With PBEsol, we obtain for a (110) slab of In₂RuLi (Fm-3m) (d_slab = 6.8 Å) an average distance from each atom to its closest neighbor of 2.745 angstrom, a slab thickness between the outermost nuclei of 4.780 angstrom and a smallest interatomic separation of 2.691 angstrom. With PBEsol, we obtain for Si3Sn2C (P321) a polycrystalline longitudinal sound velocity of 5.945 km/s, a speed of sound (shear waves, polycrystal) of 3.420 km/s and a Debye temperature (elastic) of 417.4 K. Calculations on the (100) surface of ZrPtGe2 (Pmn21) (6.2 Å film) with r²SCAN (remark: doubtful: it includes the strain energy of another functional's geometry) yield a specific surface energy of 1.30 J/m². With PBEsol, we obtain for a (11-20) slab of TiSiC₂ (P6₃mc) (d_slab = 6.4 Å) an average distance from each atom to its closest neighbor of 1.867 angstrom, a slab thickness between the outermost nuclei of 5.050 angstrom and a smallest interatomic separation of 1.800 angstrom. With PBE, we obtain for a (11-20) slab of CuTa (R-3m) (d_slab = 7.0 Å) a specific surface energy of 1.92 J/m². Calculations on a 2D sheet of Sn₂ZrSe₅S with PBE yield a hole effective mass (harmonic mean over directions) of 0.320 m_e. Calculations on Zr incorporated on the Ti sublattice in TiScN₂ (Pmmn) (substituted fraction x = 1/8) with TPSS yield a mean density of states in a window of roughly ±0.4 eV centred on EF of 0.289 states/eV per atom. Calculations on As incorporated on the Te sublattice (site 1 of 4) in Cd₃MgTe₄ (R3m) (As doping level: 25%) with PBE yield a calculated width of the largest electronic gap close to EF of 0.601 eV and a calculated energy gap between occupied and unoccupied states of 0.000 eV.